Calculated properties

compound; space group; system; method; remark; ¹⁴N HFC principal value Aii (lowest in magnitude) [MHz]; intermediate-magnitude principal value of the ¹⁴N hyperfine tensor [MHz]; A(¹⁴N) principal value (largest in magnitude) [MHz]; core spin-polarisation contribution to the ¹⁴N Fermi contact term [MHz]
wurtzite gallium nitride; P63mc, hexagonal; B substituting for Ga complexed with F substituting for N (B_Ga–F_N), charge +1, spin 1/2, about C1 symmetry, nucleus: N with 4 Ga at 1.93 to 1.96 Å, 1.96 Å from the atom with the most spin; DFT-HSE06; this charge is never the stable one; 36.4; 36.7; 46.0; -2.47
wurtzite aluminum nitride; P63mc, hexagonal; Li substituting for Al (Li_Al), charge -1, spin 1/2, about C3v symmetry, nucleus: N with 3 Al at 1.89 Å and 1 Li at 2.37 Å, with the most spin; DFT-HSE06; -; -12.2; -12.2; 92.0; -34.3